First-principles data

Within B3LYP-D4/C-PCM, transition state 1 in the aqueous-phase Ga–N scission of the GaN model cluster Ga(NH$_{2}$)$_{2}$(NH$_{3}$)-NHGa(NH$_{2}$)$_{2}$(NH$_{3}$) by HF (3 further explicit waters, etchant at 1 mol/L, a path on which the metal first binds the new group; at this point: Ga-F forms) is found to have a Ga-N distance (bond to the leaving group) of 2.041 Å, a magnitude of the imaginary frequency of 105 cm-1, a Ga-F distance (forming bond) of 2.488 Å and an angle between the forming bond and the bond to the leaving group of 87 degrees.